DFT results

A Rh dopant on an Al site in ordered In0.75Al0.25As in P-43m (alloy with ordered site occupancies) was studied in r2SCAN+rVV10, where its QTAIM charge of the Rh atom with the defect in the +2 charge state equals -0.04 e and its QTAIM charge of the Rh atom with the defect in the +1 charge state equals -0.03 e.